1. rock-salt KCl (Fm-3m), (110) surface, 15.8 Å film: HSE06 calculated bandgap 5.5 eV; vs expt.: bulk KCl (NaCl type, Fm-3m): band gap 8.5 eV
2. wurtzite ZnSe, (112̄0) surface plane, 8.0 Å film: HSE06@PBE calculated bandgap 3.2 eV; vs expt.: bulk ZnSe (wurtzite, P63mc): band gap 2.83 eV (300 K, direct)
3. Pb₂Sn₄Se₃Te₃ (P2/m, no. 10), (110) surface plane, 3.8 Å film: PBE calculated bandgap 0.2 eV
4. In₂GaAlSb₄ (indium gallium aluminum antimonide) (Pmm2, no. 25): PBEsol (remark: doubtful: the gap is so narrow that the bands may be crossed or inverted) calculated bandgap 0.1 eV
5. Al₃In₉S₁₄ (aluminum indium sulfide) (Pm, no. 6): HSE06 calculated bandgap 0.0 eV
6. Mo2S2SeTe (Pm), sheet, 2 layers: HSE06@PBE calculated bandgap 1.3 eV
7. GaSb (gallium antimonide) (I4̄m2, no. 119), (100) surface plane, 16.6 Å film: r2SCAN calculated bandgap 0.0 eV; vs expt.: bulk GaSb (F-43m): band gap 0.73 eV (298 K)
8. PbS (lead sulfide), slab model of the (001) surface, about 15 Å thick: HSE06 calculated bandgap 1.1 eV